Calculated properties

compound  case  functional  remark  difference of the Sb 3d binding energy from that of gaseous SbH3 (the solid's counted from the valence band maximum of Si, and the gas's from the vacuum level) [eV]
SiO2/Si(110)  added Sb atom (bonded to 2 O at 1.94 to 1.95 Å and 1 Si at 2.62 Å; 1.7 Å into the amorphous SiO2 from the interface) at a Si dangling bond (backed by two O and one Si) with Sb in place of the Si (charge 0; 1.7 Å into the amorphous SiO2 from the interface) in a stack  r2SCAN ΔSCF on HSE06 geometries  atoms' shifts narrowly missed their lab check; one small model of the interface  -6.27